First-principles data

[MACE-MPA-0+D3(BJ) (machine-learned potential)] SrScAgTe3 in Cmcm: volume = 28 Å³/atom
[rVV10] Ru2RhCo4Ni in P4/mmm (remark: doubtful): volume = 12 Å³/atom
[PBEsol] In3GaAl3As7 in #160: volume = 25 Å³/atom
[LDA] In4GeBi2Te in #121: volume = 34 Å³/atom
[r²SCAN] Nb3Ga4 in #71: volume = 16 Å³/atom
[PET-OMat-S (machine-learned potential)] ordered Hf2.5Zr0.5CP in #38, +3% biaxial strain in the (100) plane: volume = 17 Å³/atom
[LDA] NaSrSb in P63/mmc: volume = 30 Å³/atom
[HSE06] K4Na2SbBi in #187, -2.4% uniaxial strain along [1-100]: volume = 38 Å³/atom
[GFN1-xTB (tight binding)] Ga5Al3P8 in Amm2, -1% uniaxial strain along [001]: volume = 22 Å³/atom
[PBEsol] CdHfO3 in #146, R3 order with 88% unlike pairs: volume = 13 Å³/atom
[PET-OMat-S (machine-learned potential)] ZrNb3Fe in #160: volume = 17 Å³/atom
[PBEsol] NiAgRh5 in #160: volume = 14 Å³/atom